Simulation summary

formula & space group & method & remark & ΔE$_f$ [eV/atom] & experiment \\
\hline
monoclinic ZrO$_2$ & - & LDA & doubtful: it includes the strain energy of another functional's geometry & -3.9 & formation enthalpy -263.1 kcal/mol, or -3.803 eV/atom (monoclinic, 298 K) \\
Sr$_4$Mg$_4$Si$_3$Ge & Pm & PBEsol & - & -0.5 & - \\
Ca2PdPt3 & R-3m & TM & - & -0.8 & - \\
NaRbKAs & F-43m & PBEsol & - & -0.2 & - \\
InScCu$_2$O$_2$Te$_2$ & P4mm & PBEsol & - & -1.2 & - \\
Ga3Al2PAs4 & R3m & PBEsol & - & -0.4 & - \\
LiYSSe & R3m & WC & - & -1.8 & - \\
Ta$_2$NbB$_4$ & Immm & PBEsol & - & -0.9 & - \\
CsAuZnTe2 & Cmme & BEEF-vdW & - & -0.6 & - \\
Rb2LiTeF & P4/mmm, No. 123 & PBEsol+D3(BJ) & - & -1.6 & - \\
Co4NiAu & P4/mmm & LDA & doubtful: it includes the strain energy of another functional's geometry & 0.2 & - \\
TaAu$_5$ & C2/m & optB86b-vdW & doubtful: it includes the strain energy of another functional's geometry & 0.0 & - \\